Simulation summary

formula, case, functional, remark, peak cross-section of the O K-edge absorption (1st of 3 peaks) [Mb], peak cross-section of the O K-edge absorption (2nd of 3 peaks) [Mb], peak cross-section of the O K-edge absorption (3rd of 3 peaks) [Mb]
InGaZnO4 quenched into the amorphous state at 3 K ps⁻¹, "O atom (neighbours Ga at 1.83 Å (which has 4 O), Ga at 1.85 Å (4 O), Zn at 1.97 Å (4 O)), defect-free, quenched sample 3, 1 eV broadening, energy scale calibrated to ZnO's measured peak", LAK with a full core hole on r2SCAN geometries, not checked against measurements; a learned potential made the glass, 1.34, 0.39, 0.40